Computed values

Formula & Space group & Case & Theory & net magnetization [μ_B/atom] \\
\hline
MnTe2 & R-3m & - & DFT-LDA & 0.91 \\
Ce3Pt4Ge2Si2 & Immm & at 6 GPa & TM & 0.07 \\
RbIrSbO$_{6}$ & P312 & sheared by +5.4% between the [11$\bar{2}$0] and [0001] axes & N12 & 0.30 \\
Mn2Pd3Ni3 & Pmmm & - & PBEsol+SOC & 1.19 \\